- monoclinic (P21/c) HfO2 with Ba on 3.12% of the cation sites and Ta on 6.25% of the cation sites, stress-free, one quasi-random Hf29Ta2BaO64 cell: r²SCAN+rVV10 mean qB(Ta) 3.04 e, mean qB(Hf) 2.72 e, mean qB(Ba) 1.53 e, mean qB(O) -1.35 e